Simulation summary

r²SCAN run on PtNi7Ge5Si3 (Pm), Fe replacing Ni (site 2 of 7), 1 of 14 replaced finished: substitution energy = 0.8 eV
r²SCAN run on RbAlSbH (R3m), neutral Sb vacancy defect, 32-atom supercell, referenced to the pure elements (remark: doubtful) finished: formation energy = 3.6 eV
r²SCAN run on intermetallic SrMgLaIn (F-43m) finished: formation energy = -0.4 eV/atom
rVV10 run on TiSnPtS6 (Cm), sheet, 1 layer finished: cleavage energy = 0.4 J/m2
MACE-MPA-0 (machine-learned potential) run on Ca2NCl (P63/mmc), neutral Cl vacancy defect, 32-atom supercell, referenced to the pure elements finished: formation energy = 4.3 eV
r²SCAN run on intermetallic Au9Cu8Ag (Cm), pair in the far arrangement finished: shortest distance between the two Ag atoms = 4.652 Å
HSE06 run on Ge3Si (Pmmn), Sn replacing Si, 25% Sn doping finished: lattice constant a = 4.024 Å, lattice constant b = 8.054 Å, lattice constant c = 5.677 Å, mean distance from the doped site to its 4 nearest neighbours = 2.586 Å, change in volume per atom = 3.874 %
PBEsol run on InGa2PSb2 (Cm) (remark: without LO-TO splitting) finished: highest zone-center phonon frequency = 337 cm-1